Simulation summary

Formula & Space group & Method & Result \\
\hline
InAl4Sb5 & Imm2 & r²SCAN & mean atomic volume 30.5 Å³/atom \\
lutetium tungsten oxide (Lu$_{6}$WO$_{12}$) & R$\bar{3}$, No. 148 & B3LYP & calculated VBM–CBM gap 4.61 eV \\